Calculated properties

[r2SCAN] Ba3Ti3O8 [C2/m]: ΔH_f = -3.2 eV per atom
[r2SCAN] akimotoite (MgSiO3) [R-3]: ΔH_f = -3.0 eV per atom [observed: formation enthalpy -3.128 eV/atom (akimotoite, 298 K)]
[r2SCAN] rhombohedral Sc₄HfN₄ [R-3m]: ΔH_f = -1.9 eV per atom
[r2SCAN] rhombohedral Pd₆Te [R-3m]: ΔH_f = -0.1 eV per atom
[r2SCAN] K2Sn2O3 [I213]: ΔH_f = -1.6 eV per atom
[r2SCAN] tetragonal Mn₂GaSn [I4mm]: ΔH_f = -0.1 eV per atom
[r²SCAN+U] monoclinic FeAlTiO₅ [C2/m]: ΔH_f = -2.8 eV per atom
[r2SCAN] orthorhombic Na₃AlF₆ [Immm]: ΔH_f = -3.3 eV per atom [observed: Na3AlF6 (α, P21/c): formation enthalpy -3309.5 kJ/mol (298 K)]
[r2SCAN] MnFe4Ga [P-1]: ΔH_f = 0.0 eV per atom
[r²SCAN+rVV10] rocksalt LaBi: ΔH_f = -1.3 eV per atom [observed: formation enthalpy -53 kcal/mol (NaCl type)]
[r2SCAN] monoclinic NiPtSi₂ [P2₁/m]: ΔH_f = -0.6 eV per atom
[r2SCAN] hexagonal TiGa₆ [P6₃/mmc]: ΔH_f = -0.2 eV per atom
[r2SCAN] alpha-Cu₂As₂O₇: ΔH_f = -1.1 eV per atom
[HSEsol] rhombohedral Zn₃In₂Te₆ [R3]: ΔH_f = -0.5 eV per atom
[r2SCAN] tetragonal Ta₃Ge [I-4]: ΔH_f = -0.3 eV per atom
[r2SCAN] Ti4MoC4N [P63/mmc]: ΔH_f = -1.0 eV per atom